Q: What does ωB97M-V//ωB97X-D3(BJ) give for gaseous V(NEtMe)4 (name: tetrakis(ethylmethylamido)vanadium) (remark: not checked against measurements)?
A: The IP_vert is 6.76 eV, the AIE is 5.93 eV, the adiabatic electron affinity (AEA) is 0.77 eV and the first VDE of the corresponding monoanion is 1.30 eV.

Q: What does B2GP-PLYP-D3(BJ)//ωB97X-D3(BJ) give for gaseous ScCl3(PH3) (name: trichloro(phosphine)scandium) (remark: not checked against measurements)?
A: The IP_vert is 10.89 eV, the AIE is 10.03 eV, the VEA is 0.20 eV, the adiabatic electron affinity (AEA) is 0.94 eV and the first VDE of the corresponding monoanion is 1.48 eV.

Task: estimate the PBE0-D3(BJ)//ωB97X-D3(BJ) result for gaseous TiCl3(NHMe) (name: trichloro(methylamido)titanium) (remark: not checked against measurements).
Answer: IP_vert 9.67 eV, VEA 1.60 eV, adiabatic electron affinity (AEA) 2.13 eV and first VDE of the corresponding monoanion 2.53 eV

Q: What does r2SCAN-D4//ωB97X-D3(BJ) give for gaseous GeHBr3 (name: tribromogermane) (remark: this method's mean absolute error is over its lab check's limit)?
A: The IP_vert is 10.13 eV.

Task: estimate the ωB97M-V//ωB97X-D3(BJ) result for gaseous W(CO)4(PF3) (name: tetracarbonyl(trifluorophosphine)tungsten) (remark: not checked against measurements; far from the other functionals).
Answer: IP_vert 8.23 eV and AIE 7.97 eV

Q: What does CCSD(T)//ωB97X-D3(BJ) give for gaseous FeMe2 (name: dimethyliron) (remark: not checked against measurements)?
A: The IP_vert is 8.95 eV.

Task: estimate the CCSD(T)//ωB97X-D3(BJ) result for gaseous Mo(C2H4)(CO) (name: carbonyl(ethylene)molybdenum) (remark: not checked against measurements; a ground state's spin is unsure).
Answer: IP_vert 7.08 eV, AIE 6.36 eV, VEA 0.64 eV, adiabatic electron affinity (AEA) 1.06 eV and first VDE of the corresponding monoanion 1.08 eV

Q: What does r2SCAN-D4//ωB97X-D3(BJ) give for gaseous CF3CH2CH3 (name: 1,1,1-trifluoropropane) (remark: this method's mean absolute error is over its lab check's limit)?
A: The IP_vert is 12.19 eV.

Q: What does r2SCAN-D4//ωB97X-D3(BJ) give for gaseous CH3CF3 (name: 1,1,1-trifluoroethane) (remark: this method's mean absolute error is over its lab check's limit)?
A: The IP_vert is 13.12 eV.

Q: What does CCSD(T)//ωB97X-D3(BJ) give for gaseous MoH5 (name: molybdenum pentahydride) (remark: not checked against measurements)?
A: The IP_vert is 8.97 eV, the adiabatic ionization energy (AIE) including structural rearrangement of the cation is 7.52 eV, the VEA is 0.90 eV, the adiabatic electron affinity (AEA) is 1.56 eV and the first VDE of the corresponding monoanion is 2.55 eV.

Task: estimate the PBE0-D3(BJ)//ωB97X-D3(BJ) result for gaseous MoO2Cl2(OMe2) (name: dichloro(dimethyl ether)dioxomolybdenum) (remark: not checked against measurements).
Answer: IP_vert 10.57 eV, adiabatic IP (cation fragments into a weakly bound complex) 9.47 eV, VEA 1.33 eV, adiabatic electron affinity EA_ad (anion fragments into a weakly bound complex) 2.44 eV and VDE (fragmented anion, loosely held together) 3.29 eV

Task: estimate the ωB97M-V//ωB97X-D3(BJ) result for gaseous BO(OH) (name: hydroxooxoboron) (remark: not checked against measurements).
Answer: IP_vert 12.32 eV and AIE 11.84 eV